DFT results

## amorphous Ga-Zn oxide (Ga:Zn = 1:1), O atom (bonded to 1 Ga and 2 Zn; 3.45 Å from the defect) at an O vacancy holding one H (charge +1; as H on metal; the missing O was bonded to 2 Ga and 2 Zn; nearest metals Ga at 1.8 Å, Zn at 2.0 Å, Ga at 2.5 Å, Zn at 2.7 Å and Zn at 2.9 Å)
LAK on r2SCAN geometries results
remark: such values missed their lab check; a learned potential made the glass
¹⁷O quadrupole coupling constant (C_Q): 4.49 MHz

## amorphous mixed oxide of indium, gallium and zinc in the atomic proportions 4:1:1, O atom (bonded to 2 In and 2 Ga; 3.36 Å from the defect) at an O vacancy holding one H (charge +1; as H on metal; the missing O was bonded to 2 In and 2 Ga; nearest metals Ga at 1.8 Å, Ga at 2.0 Å, In at 2.3 Å, In at 2.4 Å and Ga at 3.4 Å)
r2SCAN results
remark: such values missed their lab check; a learned potential made the glass
¹⁷O quadrupole coupling constant (C_Q): 4.50 MHz
quadrupolar asymmetry: 0.41

## glassy InGaZnO4, O atom (neighbours Ga at 1.85 Å (which has 4 O), Ga at 1.86 Å (4 O), In at 2.13 Å (4 O); 2.95 Å from the defect) at an O vacancy (charge 0; the missing O was bonded to 3 In and 1 Ga; nearest metals In at 1.5 Å, In at 2.1 Å, Ga at 2.5 Å, In at 2.8 Å and Ga at 3.5 Å)
HSE06 on r2SCAN geometries results
remark: such values missed their lab check; a learned potential made the glass
¹⁷O quadrupole coupling constant (C_Q): 6.64 MHz
quadrupolar asymmetry: 0.39

## amorphous In-Zn oxide (In:Zn = 1:3), O atom (bonded to 2 In and 2 Zn; 3.63 Å from the defect) at interstitial H (charge -1; as a hydroxyl; nearest metals Zn at 2.2 Å, Zn at 2.4 Å, Zn at 2.4 Å, Zn at 2.4 Å and Zn at 2.4 Å)
LAK on r2SCAN geometries results
remark: such values missed their lab check; a learned potential made the glass; it may ionize in a larger cell; metals trap two of the electrons, and in HSE06 such forms are almost never as stable as charge +1
¹⁷O quadrupole coupling constant (C_Q): -1.46 MHz

## amorphous In-Ga-Zn oxide (In:Ga:Zn = 3:1:2), O atom (bonded to 1 In, 1 Ga and 1 Zn at 1.81 to 2.17 Å) (the lower in coupling of 2 such), defect-free, quenched sample 7
r2SCAN with semicore states results
remark: such values missed their lab check; a learned potential made the glass
¹⁷O quadrupole coupling constant (C_Q): 4.40 MHz

## amorphous In-Ga-Zn oxide (In:Ga:Zn = 2:1:1), O atom (bonded to 1 In, 1 Ga and 2 Zn; to 1 In and 2 Zn without the defect; 3.82 Å from the defect) at interstitial H (charge -1; as H on metal; nearest metals Zn at 1.6 Å, In at 1.8 Å, In at 3.2 Å, In at 3.4 Å and Ga at 3.5 Å)
LAK on r2SCAN geometries results
remark: such values missed their lab check; a learned potential made the glass; usually not the lowest form at this charge; includes a lasting rearrangement of the glass
¹⁷O quadrupole coupling constant (C_Q): 1.07 MHz

## amorphous Ga-Zn oxide (Ga:Zn = 5:1), O atom (bonded to 4 Ga; 2.90 Å from the defect) at an O vacancy (charge 0; the missing O was bonded to 3 Ga; nearest metals Ga at 1.6 Å, Ga at 1.6 Å, Ga at 2.3 Å, Ga at 3.3 Å and Ga at 3.7 Å)
HSE06 on r2SCAN geometries results
remark: such values missed their lab check; a learned potential made the glass
¹⁷O quadrupole coupling constant (C_Q): 2.25 MHz

## amorphous In-Ga-Zn oxide (In:Ga:Zn = 5:1:6), O atom (bonded to 2 In and 1 Zn at 1.89 to 2.03 Å), defect-free, quenched sample 3
r2SCAN with semicore states results
remark: such values missed their lab check; a learned potential made the glass
¹⁷O quadrupole coupling constant (C_Q): 5.44 MHz

## amorphous In-Ga oxide (In:Ga = 1:1), O atom (bonded to 1 In and 2 Ga; 3.45 Å from the defect) at an O vacancy (charge +2; the missing O was bonded to 1 In and 2 Ga; nearest metals Ga at 1.8 Å, In at 2.3 Å, Ga at 2.7 Å, Ga at 2.8 Å and In at 3.2 Å)
HSE06 on r2SCAN geometries results
remark: such values missed their lab check; a learned potential made the glass; includes a lasting rearrangement of the glass
¹⁷O quadrupole coupling constant (C_Q): 5.50 MHz

## amorphous In-Ga oxide (In:Ga = 1:2), O atom (bonded to 2 In and 2 Ga; 3.32 Å from the defect) at an O vacancy (charge 0; the missing O was bonded to 2 In and 1 Ga; nearest metals Ga at 1.6 Å, In at 1.9 Å, In at 2.4 Å, Ga at 3.0 Å and Ga at 3.4 Å)
HSE06 on r2SCAN geometries results
remark: such values missed their lab check; a learned potential made the glass
¹⁷O quadrupole coupling constant (C_Q): 2.48 MHz

## amorphous mixed oxide of indium, gallium and zinc in the atomic proportions 1:2:1, O atom (bonded to 1 In, 2 Ga and 1 Zn at 1.86 to 2.37 Å), undefected host, quenched structure no. 3
r2SCAN with semicore states results
remark: such values missed their lab check; a learned potential made the glass
¹⁷O quadrupole coupling constant (C_Q): 4.24 MHz

## a-In-Zn-O (cation ratio In:Zn = 5:1), O atom (neighbours In at 2.11 Å (which has 5 O), In at 2.13 Å (6 O), In at 2.30 Å (5 O), In at 2.38 Å (6 O); 1.7 Å from the defect) at an O vacancy (charge +2; the missing O was bonded to 3 In; nearest metals In at 2.0 Å, In at 2.3 Å, In at 2.7 Å, In at 3.2 Å and In at 3.3 Å)
r2SCAN results
remark: such values missed their lab check; a learned potential made the glass
¹⁷O quadrupole coupling constant (C_Q): -2.25 MHz
quadrupolar asymmetry: 0.36

## amorphous In-Zn oxide (In:Zn = 1:5), O atom (bonded to 1 In and 3 Zn; 3.35 Å from the defect) at interstitial H (charge -1; as a hydroxyl; nearest metals In at 2.3 Å, Zn at 2.4 Å, Zn at 2.5 Å, Zn at 2.5 Å and Zn at 2.6 Å)
LAK on r2SCAN geometries results
remark: such values missed their lab check; a learned potential made the glass; metals trap two of the electrons, and in HSE06 such forms are almost never as stable as charge +1
¹⁷O quadrupole coupling constant (C_Q): 5.26 MHz

## amorphous In-Ga-Zn oxide (In:Ga:Zn = 10:1:1), O atom (bonded to 4 In; 3.06 Å from the defect) at interstitial H (charge -1; as a hydroxyl; nearest metals Ga at 2.4 Å, In at 2.8 Å, In at 3.0 Å, In at 3.1 Å and In at 3.1 Å)
LAK on r2SCAN geometries results
remark: such values missed their lab check; a learned potential made the glass; metals trap two of the electrons, and in HSE06 such forms are almost never as stable as charge +1; includes a lasting rearrangement of the glass
¹⁷O quadrupole coupling constant (C_Q): 3.27 MHz

## amorphous mixed oxide of indium, gallium and zinc in the atomic proportions 1:3:6, O atom (bonded to 1 In, 1 Ga and 1 Zn; 3.97 Å from the defect) at interstitial H (charge -1; as a hydroxyl; nearest metals Zn at 2.5 Å, Zn at 2.6 Å, In at 2.7 Å, Ga at 3.0 Å and Zn at 3.0 Å)
LAK on r2SCAN geometries results
remark: such values missed their lab check; a learned potential made the glass; it may ionize in a larger cell; metals trap two of the electrons, and in HSE06 such forms are almost never as stable as charge +1; includes a lasting rearrangement of the glass
¹⁷O quadrupole coupling constant (C_Q): 5.04 MHz

## a-Ga-Zn-O (cation ratio Ga:Zn = 1:5), O atom (bonded to 1 Ga and 2 Zn at 1.79 to 1.91 Å), undefected host, quenched structure no. 1
HSE06 on r2SCAN geometries results
remark: such values missed their lab check; a learned potential made the glass
¹⁷O quadrupole coupling constant (C_Q): 3.76 MHz

## amorphous mixed oxide of indium, gallium and zinc in the atomic proportions 3:2:1, O atom (bonded to 1 In, 2 Ga and 1 Zn; to 1 In and 2 Ga without the defect; 2.98 Å from the defect) at an O vacancy holding one H (charge +1; as H on metal; the missing O was bonded to 2 In and 1 Zn; nearest metals In at 1.9 Å, Zn at 2.3 Å, In at 2.6 Å, Ga at 2.9 Å and Ga at 3.3 Å)
r2SCAN results
remark: such values missed their lab check; a learned potential made the glass; includes a lasting rearrangement of the glass
¹⁷O quadrupole coupling constant (C_Q): 2.29 MHz
quadrupolar asymmetry: 0.72

## a-In-Ga-O (cation ratio In:Ga = 2:1), O atom (bonded to 2 In and 1 Ga; 3.19 Å from the defect) at an O vacancy holding one H (charge -1; as H on metal; the missing O was bonded to 2 In and 1 Ga; nearest metals In at 1.4 Å, In at 1.9 Å, Ga at 2.2 Å, In at 3.4 Å and In at 3.4 Å)
r2SCAN results
remark: such values missed their lab check; a learned potential made the glass; metals trap two of the electrons, and in HSE06 such forms are almost never as stable as charge +1
¹⁷O quadrupole coupling constant (C_Q): 3.90 MHz
quadrupolar asymmetry: 0.22

## a-In-Ga-O (cation ratio In:Ga = 1:5), O atom (bonded to 1 In and 3 Ga; to 1 In and 2 Ga without the defect; 2.07 Å from the defect) at an O vacancy holding one H (charge -1; as H on metal; the missing O was bonded to 3 Ga; nearest metals Ga at 2.1 Å, Ga at 2.2 Å, Ga at 2.3 Å, Ga at 3.1 Å and Ga at 3.7 Å)
LAK on r2SCAN geometries results
remark: such values missed their lab check; a learned potential made the glass; metals trap two of the electrons, and in HSE06 such forms are almost never as stable as charge +1; includes a lasting rearrangement of the glass; the sign means little, as η is near 1
¹⁷O quadrupole coupling constant (C_Q): -1.73 MHz

## amorphous mixed oxide of indium, gallium and zinc in the atomic proportions 1:1:2, O atom (bonded to 1 Ga and 2 Zn; 3.25 Å from the defect) at an O vacancy (charge 0; the missing O was bonded to 1 Ga and 2 Zn; nearest metals Ga at 1.5 Å, Zn at 1.6 Å, Zn at 2.0 Å, Zn at 3.5 Å and Zn at 3.6 Å)
HSE06 on r2SCAN geometries results
remark: such values missed their lab check; a learned potential made the glass; the sign means little, as η is near 1
¹⁷O quadrupole coupling constant (C_Q): 4.72 MHz

## amorphous mixed oxide of indium, gallium and zinc in the atomic proportions 4:2:3, O atom (bonded to 3 In; 2.13 Å from the defect) at interstitial H (charge -1; as a hydroxyl; nearest metals In at 2.6 Å, In at 2.7 Å, In at 3.0 Å, Zn at 3.0 Å and In at 3.2 Å)
LAK on r2SCAN geometries results
remark: such values missed their lab check; a learned potential made the glass; metals trap two of the electrons, and in HSE06 such forms are almost never as stable as charge +1
¹⁷O quadrupole coupling constant (C_Q): 4.03 MHz

## amorphous mixed oxide of indium, gallium and zinc in the atomic proportions 1:1:4, O atom (bonded to 1 Ga and 2 Zn; to 1 Ga and 3 Zn without the defect; 1.57 Å from the defect) at interstitial H (charge +1; as a hydroxyl; nearest metals Zn at 2.3 Å, Zn at 2.4 Å, Zn at 2.4 Å, In at 2.5 Å and Zn at 2.6 Å)
LAK on r2SCAN geometries results
remark: such values missed their lab check; a learned potential made the glass; includes a lasting rearrangement of the glass
¹⁷O quadrupole coupling constant (C_Q): 3.26 MHz

## amorphous mixed oxide of indium, gallium and zinc in the atomic proportions 1:3:2, O atom (bonded to 2 Ga and 1 Zn at 1.86 to 1.96 Å), undefected host, quenched structure no. 5
HSE06 on r2SCAN geometries results
remark: such values missed their lab check; a learned potential made the glass
¹⁷O quadrupole coupling constant (C_Q): 5.00 MHz

## amorphous mixed oxide of indium, gallium and zinc in the atomic proportions 2:1:2, O atom (bonded to 2 Ga and 1 Zn; to 1 In and 2 Ga without the defect; 1.82 Å from the defect) at interstitial H (charge +1; as a hydroxyl; nearest metals In at 2.5 Å, Ga at 2.7 Å, In at 2.7 Å, In at 2.9 Å and Ga at 2.9 Å)
LAK on r2SCAN geometries results
remark: such values missed their lab check; a learned potential made the glass
¹⁷O quadrupole coupling constant (C_Q): 2.31 MHz

## a-In-Zn-O (cation ratio In:Zn = 1:2), O atom (bonded to 3 In and 1 Zn; 2.80 Å from the defect) at an O vacancy holding two H (charge 0; as two H on metals; the missing O was bonded to 4 In; nearest metals In at 2.3 Å, In at 2.6 Å, In at 2.6 Å, In at 2.8 Å and Zn at 3.0 Å)
HSE06 on r2SCAN geometries results
remark: such values missed their lab check; a learned potential made the glass
¹⁷O quadrupole coupling constant (C_Q): 2.49 MHz

## a-Ga-Zn-O (cation ratio Ga:Zn = 2:1), O atom (bonded to 2 Ga and 2 Zn at 1.85 to 2.16 Å), undefected host, quenched structure no. 1
HSE06 on r2SCAN geometries results
remark: such values missed their lab check; a learned potential made the glass
¹⁷O quadrupole coupling constant (C_Q): -3.62 MHz

## a-In-Zn-O (cation ratio In:Zn = 1:1), O atom (bonded to 3 In and 1 Zn; 3.37 Å from the defect) at an O vacancy holding one H (charge +1; as H on metal; the missing O was bonded to 4 In; nearest metals In at 2.1 Å, In at 2.2 Å, In at 2.8 Å, Zn at 3.2 Å and In at 3.2 Å)
LAK on r2SCAN geometries results
remark: such values missed their lab check; a learned potential made the glass; includes a lasting rearrangement of the glass
¹⁷O quadrupole coupling constant (C_Q): -2.36 MHz

## amorphous In-Ga oxide (In:Ga = 3:1), O atom (bonded to 3 In and 1 Ga at 1.90 to 2.30 Å), defect-free, quenched sample 2
r2SCAN results
remark: such values missed their lab check; a learned potential made the glass; the sign means little, as η is near 1
¹⁷O quadrupole coupling constant (C_Q): -2.01 MHz
quadrupolar asymmetry: 0.95

## amorphous mixed oxide of indium, gallium and zinc in the atomic proportions 2:2:1, O atom (bonded to 2 In, 1 Ga and 1 Zn at 1.93 to 2.24 Å), undefected host, quenched structure no. 6
HSE06 on r2SCAN geometries results
remark: such values missed their lab check; a learned potential made the glass
¹⁷O quadrupole coupling constant (C_Q): -3.00 MHz